Simulation summary

* Zr2PdCu3Al2 (space group P3m1): MACE-MPA-0 (machine-learned potential) V/N 16 Å³/atom
* RbBa$_{2}$TaO$_{5}$ (space group Immm), -0.8% biaxial strain in the (010) plane: SevenNet-l3i5+D3(BJ) (machine-learned potential) energy difference ΔE with respect to the unstrained lattice 1.384 meV atom⁻¹, mean biaxial stress (tension positive) -1.561 GPa